According to DFT-HSE06, Ti₄C₂SbAs in P-6m2 (remark: doubtful: it includes the strain energy of another functional's geometry) has a formation enthalpy of -0.9 eV per atom.